{"formula": "an O vacancy with added H near the interface of orthorhombic Hf0.5Zr0.5O2(100) on amorphous SiO2", "case": "1.8 Å into the orthorhombic Hf0.5Zr0.5O2 from interface 2", "xc": "DFT (r2SCAN)", "remark": "one site in one model; not checked against measurements", "binding energy (positive if bound) relative to interstitial H 6.2 Å into the orthorhombic Hf0.5Zr0.5O2 (Fermi level at the CBM of orthorhombic Hf0.5Zr0.5O2) [eV]": 0.09}